According to PBE+D3(BJ), SnPtS4 (space group P2/m, #10) has an average nearest-neighbor distance at the 6-coordinate Sn site of 2.568 Å.
At the GGA-PBEsol level, Sn5S2Se3 (space group C2/m) shows an average nearest-neighbor distance at the 6-coordinate Sn site of 2.929 Å.
At the GGA-PBEsol level, Sn5Zn2O7 (space group C2/m, #12) shows an average nearest-neighbor distance at the 6-coordinate Sn site of 2.511 Å.
According to r²SCAN+rVV10, SnMoTe4 (space group P2/m, #10) has an average nearest-neighbor distance at the 6-coordinate Sn site of 2.997 Å.
At the r²SCAN level, Sn6SSe3Te2 (space group C2/m) shows an average nearest-neighbor distance at the 6-coordinate Sn site of 3.056 Å.
According to GGA-PBE, HfSn3O8 (space group P2) has an average nearest-neighbor distance at the 6-coordinate Sn site of 2.101 Å.
At the PBE+D3(BJ) level, HfSnSe4 (space group P2/m, #10) shows an average nearest-neighbor distance at the 6-coordinate Sn site of 2.735 Å.
At the PBE+D3(BJ) level, Sn4Se3S5 (space group Cm, #8) shows an average nearest-neighbor distance at the 6-coordinate Sn site of 2.638 Å.
According to GGA-PBEsol, SnSi3O8 (space group P2/m, #10) has an average nearest-neighbor distance at the 6-coordinate Sn site of 2.019 Å.
According to rev-vdW-DF2, TaSnSe4 (space group P2/m, #10) has an average nearest-neighbor distance at the 6-coordinate Sn site of 2.787 Å.